Task: estimate the HSE06 result for O vacancy with added H near the amorphous Al2O3/amorphous InGa3Zn2O8 interface (1.1 Å into the amorphous InGa3Zn2O8 from interface 1) (remark: one site in one model; one charge is only metastable; the glass itself may hold the carrier; the passivant doesn't stay bonded at the defect; includes a wider rearrangement of the stack; an unsure charge correction; this method missed its lab check).
Answer: (+3/+1) charge transition level above the VBM of amorphous InGa3Zn2O8 3.35 eV

Task: estimate the HISS result for missing O atom near the interface of amorphous HfO2 with amorphous InGa3Zn2O8 (6.3 Å into the amorphous InGa3Zn2O8 from interface 1, at a site bonded to 2 Ga + 1 In) (remark: one site in one model; a metastable level in HSE06; the same calculation in HSE06 missed its lab check).
Answer: (+1/0) charge transition level above the VBM of amorphous InGa3Zn2O8 1.70 eV